{"compound": "antiparallel bilayer of Bi2Se3 midway between AbCaB CbAcB and AbCaB AcBaC stacking", "system": "bottom-up stacking notation, uppercase anions", "method": "optB86b-vdW", "remark": "not checked against measurements; sensitive to the choice of valence shells", "energy relative to AbCaB CbAcB stacking [meV per unit cell]": 29.01, "d_int (distance between the layers' facing atomic planes) [angstrom]": 2.902}